Simulation summary

Sr2Ni2Ga3 (C2/m) by DFT (r2SCAN) => real part of the dielectric function at 633 nm 0.64, imaginary permittivity ε″ at 633 nm 15
Ca8IrIn2 (C2/m) by DFT (r2SCAN) => real part of the dielectric function at 633 nm -4.9, imaginary permittivity ε″ at 633 nm 15
In1 La5 (P-62m) by DFT (r2SCAN) => real part of the dielectric function at 633 nm -12, imaginary permittivity ε″ at 633 nm 26
Bi2 Pt3 Se2 (I2_13) by DFT (r2SCAN) => real part of the dielectric function at 633 nm 3.3, imaginary permittivity ε″ at 633 nm 18